[PBEsol0] SnGeS2 [#31], at 2 gigapascals: calculated band gap = 1.9 eV
[PBE+U] Sr2CoZn2F10 [#12]: volume = 13 Å³ per atom
[DFT-LDA] CoNi3Si8 [#166]: calculated band gap = 0.0 eV
[GGA-PBE] In4PAs2Sb [#160], biaxially strained by -2.25% in the (0001) plane, cell otherwise fixed: mean distance to the nearest neighbour = 2.632 Å, shortest distance from P to its first shell of neighbours = 2.553 Å, longest distance from P to its first shell of neighbours = 2.610 Å
[GGA-PBE] WVS4, isolated sheet, in-plane strain: +1.5%, biaxial: mean distance to the nearest neighbour = 2.387 Å, height between the outermost atoms = 3.017 Å, shortest distance from V to its first shell of neighbours = 2.370 Å, longest distance from V to its first shell of neighbours = 2.402 Å
[PW91] AuInSe2 [#140]: volume = 24 Å³ per atom
[PW91] Ge3N4 [I-43d], +1.5% biaxial strain in the (111) plane: calculated smallest direct gap = 1.548 eV
[MACE-MPA-0+D3(BJ) (machine-learned potential)] AlBN2 [Pmn21]: formation energy = -1.1 eV per atom
[GGA-PBEsol] HfZr2TaO8 [#115], biaxially strained by -3% in the (100) plane, cell otherwise fixed: energy relative to the unstrained cell = 29.90 meV/atom, mean in-plane stress, positive in tension = -14.81 GPa
[HSE] pre-perovskite PbTiO3 [#87]: calculated band gap = 3.5 eV
[GGA-PBE] Cr6Co6C [#227]: largest spin moment on one atom = 0.000 μB
[GGA-PBEsol] Heusler CrFe2Al (remark: doubtful): lowest optical phonon at the zone centre (negative if imaginary) = 226.8 cm⁻¹
[GGA-PBE] Na2ZnSi2O6 [#43], uniaxial [010] strain of +2.25%, laterally clamped (remark: doubtful: the differences between the cells may be largely numerical noise or rounding): mean electron effective mass = 0.47 electron masses
[r²SCAN] Li2CdGeO4 [#12]: mean electron effective mass = 0.38 electron masses
[vdW-DF-C09] LiCo3O6 [#12], -2% isotropic strain within the (001) plane: net magnetic moment = 0.2 μB per atom
[RPBE] spinel CdCr2Se4 [Fd-3m]: net magnetic moment = 0.9 μB per atom [experiment: saturation moment per atom 0.849 μB (spinel, single crystal, 4.2 K, flux grown)]
[PET-OMat-S (machine-learned potential)] TaCr2 [#194]: formation energy = -0.1 eV per atom [experiment: TaCr2 (phase not stated): formation enthalpy -6.45 kcal/mol (298 K)]
[GGA-PBEsol] NaNbN2 [#166], +3% isotropic strain within the (0001) plane: calculated band gap = 1.1 eV
[r²SCAN] Au2CuAl [#187], at 4 gigapascals: volume = 15 Å³ per atom
[GGA-PBEsol] Ti2ZnN2 [#99], at 10 gigapascals: density of states within about 0.2 eV of the Fermi level = 0.457 states/eV per atom
[rVV10] CuInP2Se6, isolated sheet: ionization potential = 5.1 eV
[MACE-MPA-0 (machine-learned potential)] MgAg4Sn [#216]: bulk modulus = 62 GPa
[rev-vdW-DF2] CdZnTe2 [#156], uniaxial [11-20] strain of -1%: hole mass (harmonic mean over directions) = 0.141 m_e, energy relative to the unstrained cell = 0.376 meV/atom, uniaxial stress, positive in tension = -0.414 GPa
[GW (G₀W₀@PBE)] Pb2HfZrO6 [P4/mmm]: calculated band gap = 2.6 eV